Simulation summary

We ran r2SCAN+rVV10 on the band of the rock of CH3 bonded to N (the highest in wavenumber of 3 such; 2 modes per cell) at the reacting site after the step N-H* + HfCp(NMe2)3 → N-Hf(C5H5)(NMe2)2* + HNMe2 on β-phase Si3N4 (0001) surface with areal densities of 6.0 NH2/nm² and 6.0 NH/nm² (computational cell 1.5 nm² in area) (remark: not checked against measurements; the product may have lower forms) and found that its IR intensity per cell with the field normal to the surface is 3.2 km/mol.
When the ligand transfer F* + Al(CH3)3 → CH3* + AlF(CH3)2, which hands CH3 to a top In atom (originally bonded to 3 O and 3 F; already with 2 CH3 in place of as many F; already 2.7 Å from its original site) on F-covered bixbyite In2O3(111) with 3.4 F atoms per nm² (periodic surface cell, 1.78 nm² in area) is calculated with RPBE//r2SCAN+rVV10 (remark: not checked against measurements; other bonds change too), the ΔE (separated reactants → separated products) is -0.63 eV, the energy change from the separated reactants to the products as adsorbed, desorption not included is -2.08 eV and the energy change on desorption of the gaseous product is 1.45 eV.
When a random distribution of Rh on the Ni sublattice of orthorhombic NiSi (nickel monosilicide) (Pnma, no. 62) (c = 12.0/100 per lattice site, or 24% relative to Ni sites only, static ions, directional average) is calculated with r2SCAN + Kubo-Greenwood on PBEsol geometries (remark: a cell changed shape, which a film might not allow), the ρ0 is 45.2 uOhm cm and the residual resistivity per unit defect concentration is 3.8 μΩ cm per % of sites.
When the reaction Si-H + HBr → Si-Br + H2 of one molecule with one Si-H bond in non-crystalline SiCN hydrogenated to 21 at.% H (cell formula Si46N32C26H28) (at one 1.49 Å bond picked for a low transition state, with the attacked Si bonded to H at 1.49, N at 1.81, C at 1.94 and C at 2.13 Å, and the leaving H to 1 Si) is calculated with r2SCAN on r2SCAN+rVV10 geometries (remark: not checked against measurements; the glass is a bond-switching model; this glass's gap and easiest reactions may be those of defects), the initial-state energy (molecule next to the bond) referenced to the free gas and the bare glass is -0.16 eV.